Calculated properties

collision-limit rate theory on r²SCAN-D4//ωB97X-D3(BJ) run on the gas-phase protolysis Co(tmeda)Cl2 + H2O2 → Co(tmeda)(OOH)Cl + HCl, tmeda: tetramethylethylenediamine (remark: the same calculation in ωB97M-V missed its lab check on rates; no saddle was found, and the real rate may be far lower) finished: log10 of an upper bound on the rate constant in cm³ molecule⁻¹ s⁻¹ (100 °C, high-pressure limit) = -17.6, log10 of an upper bound on the rate constant in cm³ molecule⁻¹ s⁻¹ (200 °C, high-pressure limit) = -15.9, log10 of an upper bound on the rate constant in cm³ molecule⁻¹ s⁻¹ (300 °C, high-pressure limit) = -14.9, log10 of an upper bound on the rate constant in cm³ molecule⁻¹ s⁻¹ (400 °C, high-pressure limit) = -14.1
collision-limit rate theory on PW6B95-D3(BJ)//ωB97X-D3(BJ) run on the gas-phase protolysis ScCp2Cl + CH3CH2OH → Sc(CH3CH2O)Cp2 + HCl (remark: the same calculation in ωB97M-V missed its lab check on rates; no saddle was found, and the real rate may be far lower) finished: log10 of an upper bound on the rate constant in cm³ molecule⁻¹ s⁻¹ (100 °C, high-pressure limit) = -18.5, log10 of an upper bound on the rate constant in cm³ molecule⁻¹ s⁻¹ (200 °C, high-pressure limit) = -17.0, log10 of an upper bound on the rate constant in cm³ molecule⁻¹ s⁻¹ (300 °C, high-pressure limit) = -15.9, log10 of an upper bound on the rate constant in cm³ molecule⁻¹ s⁻¹ (400 °C, high-pressure limit) = -15.2
collision theory for hard spheres 5 Å across run on the gas-phase ligand exchange GaF3 + Al(N(CH3)2)3 → Ga(N(CH3)2)F2 + Al(N(CH3)2)2F (remark: not checked against measurements; no saddle was found, and the real rate may be far lower; the pair may be trapped as a complex) finished: log10 of an upper bound on the rate constant in cm³ molecule⁻¹ s⁻¹ (100 °C, high-pressure limit) = -9.6, log10 of an upper bound on the rate constant in cm³ molecule⁻¹ s⁻¹ (200 °C, high-pressure limit) = -9.5, log10 of an upper bound on the rate constant in cm³ molecule⁻¹ s⁻¹ (300 °C, high-pressure limit) = -9.5, log10 of an upper bound on the rate constant in cm³ molecule⁻¹ s⁻¹ (400 °C, high-pressure limit) = -9.5
collision-limit rate theory on ωB97M-V//ωB97X-D3(BJ) run on the gas-phase protolysis Al(CH3)2Cl + (CH3)3CNH2 → Al((CH3)3CNH)(CH3)2 + HCl (remark: this method missed its lab check on rates; no saddle was found, and the real rate may be far lower) finished: log10 of an upper bound on the rate constant in cm³ molecule⁻¹ s⁻¹ (100 °C, high-pressure limit) = -21.9, log10 of an upper bound on the rate constant in cm³ molecule⁻¹ s⁻¹ (200 °C, high-pressure limit) = -19.6, log10 of an upper bound on the rate constant in cm³ molecule⁻¹ s⁻¹ (300 °C, high-pressure limit) = -18.1, log10 of an upper bound on the rate constant in cm³ molecule⁻¹ s⁻¹ (400 °C, high-pressure limit) = -17.0
collision theory for hard spheres 5 Å across run on gas-phase oxidative addition RhCp + SiHCl3 → RhH(SiCl3)Cp (remark: not checked against measurements; no saddle was found, and the real rate may be far lower; needs a change of spin, so may be far slower; may be far slower at low pressure) finished: log10 of an upper bound on the rate constant in cm³ molecule⁻¹ s⁻¹ (100 °C, singlet path, high-pressure limit) = -9.6, log10 of an upper bound on the rate constant in cm³ molecule⁻¹ s⁻¹ (200 °C, singlet path, high-pressure limit) = -9.5, log10 of an upper bound on the rate constant in cm³ molecule⁻¹ s⁻¹ (300 °C, singlet path, high-pressure limit) = -9.5, log10 of an upper bound on the rate constant in cm³ molecule⁻¹ s⁻¹ (400 °C, singlet path, high-pressure limit) = -9.5
collision-limit rate theory on ωB97M-V//ωB97X-D3(BJ) run on exchange reaction Hf(CH3)2Cl2(g) + Al(CH3)3(g) → Hf(CH3)3Cl(g) + Al(CH3)2Cl(g) (remark: not checked against measurements; no saddle was found, and the real rate may be far lower; a second search found a slower path, over a saddle) finished: log10 of an upper bound on the rate constant in cm³ molecule⁻¹ s⁻¹ (100 °C, high-pressure limit) = -13.4, log10 of an upper bound on the rate constant in cm³ molecule⁻¹ s⁻¹ (200 °C, high-pressure limit) = -12.4, log10 of an upper bound on the rate constant in cm³ molecule⁻¹ s⁻¹ (300 °C, high-pressure limit) = -11.7, log10 of an upper bound on the rate constant in cm³ molecule⁻¹ s⁻¹ (400 °C, high-pressure limit) = -11.2